Simulation summary

With optB86b-vdW on r2SCAN geometries, we obtain for a tin-on-niobium substitution in niobium disilicide in P6₂22 (element-rich limits at μi = μi(pure element) or where a vacancy formation energy reaches zero, other compounds neglected) (remark: not checked against measurements) a defect formation energy of dissolved Sn, Nb-rich chemical potentials, bulk Sn reference of 5.07 eV and a defect formation energy of dissolved Sn, Si-rich chemical potentials, bulk Sn reference of 3.47 eV.

Calculations on a C atom (in C8H23N2Si; bonded to 3 H and C; 3.9 Å above the adsorbate-free surface's top heavy atom; one of 2 alike) of reacted SiH2(NEt2)2 (turned into C8H23N2Si (with H from the slab, on Ru)) on Ru(0001), with a full layer of H in fcc hollows (coverage 0.63 per nm²) with PBEsol ΔSCF on r2SCAN+rVV10 geometries (remark: not checked against measurements; other products may be lower; the hole is probably overscreened in this small cell) yield a core-level C 1s binding-energy shift (relative to C bonded to 3 H and C in gaseous SiH2(NEt2)2, after adding the adsorbate-free surface's work function) of -0.33 eV.

With HSE06//r2SCAN+rVV10, we obtain for the removal of one surface atom as SiCl(g) on 4H-SiC(112̄0) with 0.9 HCl nm⁻² adsorbed on the initially clean surface (surface area of 1.07 nm² per cell) (remark: not checked against measurements; an upper bound) an E_removal (easiest site found, any ligands from the surface) of 8.63 eV.

Calculations on a tantalum-on-tin substitution neighboring an aluminum-on-tin substitution in tetragonal rutile tin dioxide (charge +1, spin 1/2, about Cs symmetry, nucleus: Ta with 6 O at 1.92 to 2.06 Å, part of the defect, 4.7 Å from the atom with the most spin) with DD-PBE0 on HSE06 geometries yield a net unpaired spin inside the atomic Voronoi polyhedron of 0.000 electrons.